low-density amorphous InGaZnO4 (5.24 g/cm³), O atom (bonded to 2 Ga and 2 Zn at 1.85 to 2.23 Å), quenched sample no. 7, free of defects; r²SCAN (remark: such values missed their lab check; a learned potential made the glass); quadrupole coupling C_Q of ¹⁷O: 3.05 MHz; field-gradient asymmetry η: 0.78